Simulation summary

* HfTi2O6 [No. 136]: HSE06 cell volume per atom 11.0 Å³ per atom
* Ti6InSb [No. 200]: r2SCAN cell volume per atom 18.2 Å³ per atom
* La2(SeO3)2(SeO4) [No. 15]: r2SCAN cell volume per atom 15.0 Å³ per atom
* Ta12C7N [No. 1]: r2SCAN cell volume per atom 12.7 Å³ per atom